Simulation summary

According to r²SCAN, YNiBeB (P212121) has a mass per unit volume of 5.53 g/cm3, a decomposition energy (negative if stable) of 147 meV/atom, a cohesive energy per atom of 5.02 eV atom⁻¹ and a density of states at the Fermi level of 0.12 per eV per atom.
At the DD-r2SCANH with spin-orbit coupling level, Mg2Ba4B3C9O15N9 (R3) shows an Eg^dir − Eg (DD-r2SCANH) of 0.02 eV.
According to HSE06, AlCuS2 (P4_12_12) has a calculated smallest direct band-gap energy Eg,dir of 3.25 eV, a mass per unit volume of 3.28 g/cm3 and a decomposition energy (negative if stable) of 51 meV/atom. Experimentally, AlCuS2 (chalcopyrite, I-42d) has a band gap of 3.49 eV (300 K, direct, electroreflectance) and a density of 3.47 g/cm³.
According to r²SCAN, DyLuIrAu (F-43m) has a resistivity ρ at 300 K of 12.3 μΩ cm.